Within r2SCAN+SOC, monoclinic As2PSb3Sc6 (C2/m) is found to have a mean atomic volume of 23 Å^3/atom.

a (100)-oriented B19 MoRh surface (d_slab = 11.0 Å) was studied in PBEsol, where its D(E) averaged from about 0.2 eV below to about 0.2 eV above EF equals 0.896 states/eV per atom.

Within HSE06, a (010)-oriented orthorhombic ordered InP0.5Sb0.5 surface (Ima2) (d_slab = 11.0 Å) is found to have a calculated lowest direct bandgap of 1.104 eV.

a (11-20)-oriented hexagonal SeTi surface (P-6m2) (d_slab = 10.1 Å) was studied in r²SCAN, where its γ_surf equals 1.3 J/m².